Computed values

A zinc dopant on a gallium site complexed with a zirconium dopant on a gallium site (Zn_Ga–Zr_Ga) in monoclinic Ga2O3 (charge +1, spin 1/2, on the Ga site with 4 O at a mean 1.84 Å and the Ga site with 6 O at a mean 2.00 Å, about C1 symmetry, nucleus: Ga with 4 O at 1.83 to 1.88 Å, 3.25 Å from the atom with the most spin) was studied in r²SCAN on HSE06 geometries (remark: the isotropic part lacks core polarization; in a test radical the isotropic part was over 25% off the all-electron value), where its A_iso(⁶⁹Ga) equals -34.9 MHz and its Ga-69 dipolar hyperfine constant A_dip (A∥ = A_iso + 2A_dip) equals 0.71 MHz.
An ordered monolayer of the sulfonic acid C10H5F17O3S (R-SO3H → RSO3* + H*, R = 1H,1H,2H,2H-perfluorodecyl, H* on a surface anion) on bare MgO(100) surface (surface density 2.84 molecules per nm², 1 in each cell) was studied in rev-vdW-DF2 (remark: this kind of calculation missed its lab check; such changes were mostly too negative), where its ΔΦ (vacuum level shift, no band bending) equals 1.83 eV.
The reaction Si-O + HCl → Si-Cl + H-O of one molecule with one Si-O bond in amorphous phase of Si4O5N2 (averaged over 3 representative bonds) was studied in r²SCAN+rVV10 (remark: this method missed its lab check on reaction energies; a learned potential made the glass; many such bonds gave no path; at some sites the attacked bond doesn't fully break), where its reaction energy relative to the gas-phase molecule and the pristine glass (negative = exothermic) equals 1.30 eV.
Within DFT-r2SCAN, an In atom (bonded to 5 O; 3.56 Å from the defect) at interstitial H (charge -1; as H on metal; nearest metals In at 1.8 Å, In at 2.1 Å, Ga at 2.7 Å, Ga at 2.8 Å and In at 3.2 Å) in amorphous 2:3:1 indium-gallium-zinc oxide (remark: such values missed their lab check, which had only other elements; a learned potential made the glass; the structure isn't a minimum in HSE06; usually not the lowest form at this charge; includes a lasting rearrangement of the glass) is found to have a ¹¹⁵In quadrupolar coupling constant C_Q of 207 MHz and a quadrupolar asymmetry parameter ηQ of 0.57.
Within DFT (LDA), rock salt AlN with Li on 4.17% of the cation sites and Ta on 4.17% of the cation sites (stress-free, one quasi-random Al44Li2Ta2N48 cell) (remark: the same calculation in r2SCAN+rVV10 missed its lab check) is found to have a total energy difference with respect to the wurtzite phase of 136.0 meV per formula unit.
Within r²SCAN+rVV10, the reaction H* → H(g) (desorption of a radical) at a surface In atom at the trench's edge on otherwise clean InAs(001)-β2(2×4) (a neighbouring As bears nothing, 2.96 nm² cell) (remark: not checked against measurements) is found to have a desorption reaction energy of 1.61 eV.
an As vacancy near the interface of HfO2 on GaAs(110) (3.1 Å into the GaAs from interface 1, the upper (110) face of GaAs against HfO2, at a site bonded to 4 Ga) was studied in DFT-HSE06 (remark: one site in one model; the defect moves or rebonds away from this site), where its M_tot (spin) for charge state 0 equals 1 μ_B, its closest Ga–Ga distance across the vacancy at charge 0 equals 3.46 Å and its max. Hirshfeld spin per atom (Ga, q = 0) equals 0.38 μ_B.
Within DFT-HSE06, an O vacancy with added 2 F near the interface of SiO2 on Si0.75Ge0.25(001) strained to Si (0.4 Å into the amorphous SiO2 from interface 1) (remark: one site in one model; shallow levels aren't counted) is found to have a stable charge state q for EF anywhere in the Si0.75Ge0.25 band gap of 0.00 e.
Within r²SCAN ΔSCF on HSE06 geometries, a Si atom (bonded to 3 Si at 2.36 Å and 1 Ge at 2.44 Å; 3.8 Å from the defect's centre; 7.4 Å into the Si0.75Ge0.25 from the Si0.75Ge0.25/SiO2 interface at the channel's upper face) at a Si vacancy (charge -2; 7.3 Å into the Si0.75Ge0.25 from the Si0.75Ge0.25/SiO2 interface at the channel's upper face) in a stack of HfO2/SiO2 gate stack on Si0.75Ge0.25(001) biaxially strained to Si (remark: atoms' shifts narrowly missed their lab check; one small model of the interface; the alloy is an ordered stand-in; an unsure alignment; the frozen core made Si's shifts 12% too large in test molecules) is found to have an EB(Si 2p) − ⟨EB⟩(Si 2p inside defect-free Si0.75Ge0.25) of -0.79 eV.
Interstitial chromium (Cr_i) in Al7BN8 [Cm] (atomically ordered alloy) was studied in DD-RSH-CAM (remark: a lower state may be missing; this method missed its lab check), where its highest stable charge state equals 3 e and its lowest stable charge state equals -3 e.
Within r²SCAN-D4//ωB97X-D3(BJ), the gas-phase dissociative ionization e⁻ + SiH(NMe2)3 → SiH(NMe2)2 + NMe2⁺ (rearranged) + 2 e⁻ (remark: not checked against measurements) is found to have a thermochemical threshold Eth(0 K) of 9.73 eV.
Within HSE06 ΔSCF on r²SCAN+rVV10 geometries, an N atom (in C4H12NSi; bonded to 2 C and Si, and to Si of the surface) of reacted SiMe3(NMe2) (split into C4H12NSi (on C and Si) and CH3 (on Si)) on bare 4H-SiC(11-20) (coverage 0.93 per nm²) (remark: not checked against measurements; other products may be lower) is found to have a N 1s core-level shift (CLS) from the N site with 2 C and one Si as nearest neighbors in an isolated DMATMS molecule of 1.89 eV.
An O atom (bonded to 1 In and 3 Zn; 3.56 Å from the defect) at an O vacancy (charge +2; the missing O was bonded to 4 Zn; nearest metals Zn at 2.2 Å, Zn at 2.4 Å, Zn at 2.5 Å, Zn at 2.8 Å and Zn at 3.5 Å) in amorphous oxide of In and Zn in the atomic ratio 1:3 was studied in HSE06 on r²SCAN geometries (remark: such values missed their lab check; a learned potential made the glass), where its nuclear quadrupole coupling constant C_Q of ¹⁷O equals 1.47 MHz.
the gas-phase dissociation Mg(OH)(acac)⁺ → Mg(acac) + OH⁺ (acac: acetylacetonato) was studied in ωB97M-V//ωB97X-D3(BJ) (remark: not checked against measurements), where its E_diss at 0 K equals 9.44 eV.
Within HSE06 ΔSCF on r²SCAN+rVV10 geometries, a surface Hf atom (bonded to 6 O, and to O of the adsorbate; 1.8 Å below the adsorbate-free surface's top heavy atom; one of 3 alike) beside intact adsorbed Ti(OMe)4 on hydroxylated monoclinic HfO2(-111), with 2.3 terminal OH and 2.3 bridging OH per nm² (coverage 0.76 per nm²) (remark: its lab check passed, but had no case like this; its calibration, in a metal, may not carry over; a bond of the surface opens; less sure for a transition metal in a compound) is found to have a Hf 4f7/2 core ionization energy (relative to the vacuum level of the surface with no adsorbate, calibrated using one experimental peak) of 21.51 eV.
Within RPBE//r²SCAN+rVV10, the removal of one surface atom as GaBr3(g) on GaN(0001) (initially 0.75 ML NH2 + 0.25 ML NH3 filling the Ga top sites) with 5.7 Br atoms per nm² in place of NH2 (cell area 1.05 nm²) (remark: not checked against measurements; a rebuilt layer, which a real surface needn't reach; an upper bound; the polar slab has an unscreened field) is found to have an energy of removal at the most favourable site found, using surface ligands where any are needed of 2.01 eV.
The band of the umbrella of CH3 bonded to Si (3 modes per cell) at the reacting site after the step O-H* + SiMe3(NMe2) → O-SiMe3* + HNMe2 on hydroxylated m-ZrO2(001) with 7.5 bridging OH/nm² (simulation cell of 1.1 nm²) was studied in r²SCAN+rVV10 (remark: not checked against measurements; the product may have lower forms), where its infrared intensity per cell for polarization perpendicular to the surface equals 18 km/mol.
Within DFT-PBEsol, 2-atom Sn nanocluster on ML h-BN (lowest-energy isomer identified, without surface reaction) (remark: the same calculation in r2SCAN+rVV10 missed its lab check) is found to have a per-atom dissociation energy of the supported cluster into isolated adatoms of 1.01 eV and a dissociation energy for loss of one atom as an isolated adatom of 2.03 eV.
A Zn atom (neighbours O at 1.88, 1.98 and 2.20 Å; H at 1.94 Å; nearest metal Zn at 2.59 Å; 1.68 Å from the defect) at an O vacancy holding one H (charge 0; as H on metal; the missing O was bonded to 1 Ga and 3 Zn; nearest metals Zn at 1.7 Å, Zn at 2.0 Å, Zn at 2.1 Å, Ga at 2.2 Å and Zn at 3.3 Å) in amorphous Ga-Zn oxide (Ga:Zn = 1:2) was studied in DFT-r2SCAN (remark: a learned potential made the glass; this form is never the stable one in HSE06), where its s-orbital spin population in the atom's PAW sphere equals 0.025 electrons, its l = 1 projected spin population in the atom's PAW augmentation sphere equals 0.029 electrons and its atomic d spin population ρd within the PAW radius equals 0.020 electrons.
BAs (F-43m) with Si replacing 1.56% of the B atoms (5.7×10²⁰ cm⁻³) (neutral dopants on a regular lattice, r2SCAN cell of the dopant-free crystal) was studied in DFT-r2SCAN (remark: the same calculation in HSE06 missed its lab check), where its optical effective mass change with SOC relative to the value without SOC (undoped host, rigid bands, equal electron count) equals 0.0 %.
Within optB86b-vdW on r²SCAN geometries, vacancy-mediated copper diffusion in NiSi2 [Fm-3m] (substituting for Ni, as a complex with a vacant Ni site) (remark: not checked against measurements) is found to have a solute–vacancy binding energy (positive = attractive) of 0.10 eV.
A Si atom (bonded to 3 O at 1.65 to 1.71 Å and 1 C at 1.84 Å; bonded to the added C; 3.0 Å into the amorphous SiO2 from the electrode's outer plane) at C on O's site (1.4 Å outside the electrode's outer plane) in a stack of amorphous SiO2 sandwiched between Mo(110) electrodes with 1.8 additional O atoms/nm² was studied in PBEsol ΔSCF on r²SCAN geometries (remark: atoms' shifts narrowly missed their lab check; one small model of the interface; the stack has a lower, rebuilt form; the oxide's binding energies are probably too high), where its Si 2p XPS peak position in binding energy (EF = 0, calibrated to one measured peak) equals 101.86 eV.
Within r²SCAN+rVV10 on r²SCAN geometries, a single Ag impurity atom in glassy SiOₓ with x = 1.5 (averaged over the lowest-energy site in each cell) (remark: not checked against measurements; the glass is a bond-switching model; charge or spin leaves the guest in some cells) is found to have a (0/+) defect level above the top of the valence band of 1.40 eV and a (-/0) defect level above the top of the valence band of 2.13 eV.
An O atom (bonded to 4 In; 3.96 Å from the defect) at interstitial H (charge +1; as a hydroxyl; nearest metals In at 2.5 Å, In at 2.6 Å, In at 2.7 Å, In at 2.7 Å and Ga at 3.2 Å) in amorphous oxide of In and Ga in the atomic ratio 2:1 was studied in DFT-r2SCAN (remark: not checked against measurements; a learned potential made the glass; without the cell's charged background, about 0.2 eV higher per unit of positive charge; with the core hole its sign may differ), where its initial-state oxygen 1s core-electron binding energy minus its mean value in the film without defects equals 0.11 eV and its O 1s binding energy shift in the initial-state approximation, relative to the same atom without the defect equals 0.01 eV.
an isolated Cu adatom on a pseudomorphic Ru monolayer on Ta(110) was studied in DFT-PBEsol (remark: not checked against measurements; the clean slab's structure differs between functionals; the added element's arrangement is assumed), where its adatom–substrate atom exchange barrier equals 0.570 eV.
Within rev-vdW-DF2, the step Co(CH3N(CH3)CH2CHN(CH3)CH3)* → Co* + CH3N(CH3)CH2CHN(CH3)CH3* on the (110) face of CoSi2, Co/Si-terminated is found to have a dTS(Co-N), breaking bond of 3.12 Å, a TS imaginary mode frequency with a frozen slab (absolute value) of 23 1/cm, a net adsorbate charge at the transition state from Bader analysis of -0.67 e and a zero-point energy contribution to the forward activation barrier of -0.04 eV.
An ordered monolayer of the carboxylic acid C8H8O2 (R-COOH → RCOO* + ½ H2, R = benzyl) on bare NiAl(110) surface was studied in rev-vdW-DF2 (remark: this kind of calculation missed its lab check), where its preferred areal density based on per-molecule energy (3.46 versus 4.33) equals 3.46 molecules/nm².
C at the W(001)/TiN(001) coincidence interface (solute at an W site, 2.0 Å from the interface plane, 0.80 nm² of interface per solute atom, matching 8:9 surface unit cells, rotated 45°, TiN at -0.2% and -0.2% strain) was studied in DFT-r2SCAN (remark: not checked against measurements; an idealized interface, with no sites tried inside the TiN; the solute relaxes over 1 Å off that site), where its energy of the segregated solute minus that of the solute on an interstitial site in bulk W equals -2.44 eV.
Within TASK on r²SCAN geometries, In-doped wurtzite CdSe (P6₃mc) with In on 1.39% of the Cd sites (2.4×10²⁰ cm⁻³) (periodically arranged neutral impurities, cell dimensions from r2SCAN+rVV10 for the undoped crystal, no spin-orbit interaction) (remark: the same calculation in HSE06 missed its lab check) is found to have an optical effective mass along the c axis (undoped host, rigid bands, same electron concentration) of 0.252 m₀ and a m*_opt ⊥ c (undoped host, rigid bands, same n) of 0.288 m₀.
[Pt(C2H3O2)(OH)(H2O)2] in aqueous solution (square planar, singlet, ligand bound by 1 carboxyl O; ligand, in any protonation state: acetate) was studied in ωB97M-V/SMD//B3LYP-D4 with no outer waters, where its Pt–O(carboxyl) Wiberg bond index equals 0.34, its Wiberg bond index (WBI) between Pt and the hydroxo ligand equals 0.51, its minimum Pt–water Wiberg bond order equals 0.34 and its maximum Pt–OH₂ Wiberg bond index equals 0.39.
Within PBEsol on r²SCAN+rVV10 geometries, (001)-oriented polar orthorhombic Hf0.5Zr0.5O2 (space group Pca2_1) between short-circuited titanium-terminated TiN(111) electrodes (8 cation planes thick, ordered alloy, rock-salt TiN strained to fit the film, abrupt single-domain model, polarization counted from cubic fluorite, with Hf in place of all the outermost cations at its top interface, polarized toward the top interface) (remark: the same calculation in HSE06 missed its lab check) is found to have an n-type SBH (polarization away from the interface) of 0.75 eV, an electron Schottky barrier height with polarization pointing toward the interface of 0.87 eV, a hole barrier height for polarization directed away from the interface of 3.31 eV and a hole injection barrier at the electrode to which the polarization points of 3.19 eV.
The reaction Ta-O + H2S → Ta-SH + H-O of one molecule with one Ta-O bond in amorphous phase of Ta2O5 (attack on the Ta of an TaO6 unit at one 1.84 Å bond chosen for a low saddle point, leaving O shared by 2 Ta with a bridging angle of 141°) was studied in PBE0-D3(BJ) on r²SCAN+rVV10 geometries (remark: a learned potential made the glass), where its calculated supercell bandgap at the Γ point prior to insertion of the molecule equals 5.52 eV and its calculated Eg (supercell, Γ, pre-reaction complex) equals 4.91 eV.